Si(110), with one H on each top Si atom, then modified (H replaced by F: 0.8 per nm²), recoil ejection of SiF from the surface, kick along the outward normal to the group SiF as a whole, which has 3 Si-Si bonds to the surface and whose Si lies 1.31 Å below the highest atom, 1.25 nm² cell at 0 K; r²SCAN+rVV10 on r²SCAN geometries (remark: the same calculation in r2SCAN missed its lab check on differences between elements' cohesive energies); neutral SiF removal energy at frozen geometry 6.81 eV
initially bare Al(110), then modified (added O: 2.2 per nm²), recoil ejection of Al from the surface, kick along the outward normal to the Al atom, which has 6 Al-Al and 2 Al-O bonds to the surface and lies 1.29 Å below the highest atom, 0.90 nm² cell at 0 K; RPBE on r²SCAN geometries (remark: the same calculation in r2SCAN missed its lab check on differences between elements' cohesive energies); ΔE for removal of neutral Al to infinity (all atoms frozen) 4.51 eV
fluorinated monoclinic HfO2 (001) bearing 7.6 bridge-bonded F/nm², then modified by 0.9/nm² substitutions of 2 F for an O, recoil ejection of HfF from the surface, kick along the outward normal to the group HfF as a whole with ligands that it shared with its neighbours, which has 5 Hf-O, 1 Hf-F and 1 F-Hf bonds to the surface and whose Hf lies 2.23 Å below the highest atom, 1.06 nm² cell at 0 K; r²SCAN (remark: not checked against measurements); neutral HfF removal energy at frozen geometry 21.77 eV
initially bare Mo(100), then modified (added Cl: 5.1 per nm²), recoil ejection of MoCl from the surface, kick along the outward normal to the group MoCl as a whole with ligands that it shared with its neighbours, which has 9 Mo-Mo and 1 Cl-Mo bonds to the surface and whose Mo lies 2.12 Å below the highest atom, 0.79 nm² cell at 0 K; PBEsol on r²SCAN geometries (remark: the same calculation in r2SCAN missed its lab check on differences between elements' cohesive energies); neutral MoCl removal energy at frozen geometry 8.89 eV